* In2Hf2O7 (C2/m): r²SCAN unit cell dimension a 6.760 angstrom, lattice parameter b 9.055 angstrom, cell length c 5.475 angstrom, density 7.027 g/cm³, ⟨d_NN⟩ 1.985 angstrom, lattice angle β of the conventional cell 99.84 degrees
* ScBiSe (P4/nmm, No. 129): r²SCAN unit cell dimension a 3.887 angstrom, cell length c 10.20 angstrom
* YZnPO (C2/m, No. 12): r²SCAN unit cell dimension a 6.712 angstrom, lattice parameter b 3.875 angstrom, cell length c 10.34 angstrom, density 5.090 g/cm³, ⟨d_NN⟩ 2.306 angstrom, mean bond length at the Y site for 4-fold coordination 2.293 angstrom
* Pt2Si (I4/mmm, No. 139), substitutional Bi impurity at the Pt site (BiPt), 1 in 32: r²SCAN unit cell dimension a 3.960 angstrom, cell length c 6.035 angstrom, average nearest-neighbor distance at the 10-coordinate dopant site 2.842 angstrom, relative change in mean atomic volume 2.062 %
* beta-ZnMoO4, substitutional In impurity at the Zn site (InZn), 1 in 4: r²SCAN unit cell dimension a 4.724 angstrom, lattice parameter b 5.758 angstrom, cell length c 4.929 angstrom, average nearest-neighbor distance at the 6-coordinate dopant site 2.153 angstrom, relative change in mean atomic volume 2.543 %
* AgAl7 (P4/mmm): r²SCAN unit cell dimension a 4.010 angstrom, cell length c 8.042 angstrom
* Al6PAsSb4 (P1, No. 1), substitutional Sn impurity at the Al site (SnAl) (site 6 of 6), 1 in 24: r²SCAN unit cell dimension a 4.266 angstrom, lattice parameter b 8.476 angstrom, cell length c 9.431 angstrom, average nearest-neighbor distance at the 4-coordinate dopant site 2.748 angstrom, relative change in mean atomic volume 1.202 %
* Cs3RbBr4 (Cmmm, No. 65): HSE06 unit cell dimension a 10.28 angstrom, lattice parameter b 14.52 angstrom, cell length c 5.133 angstrom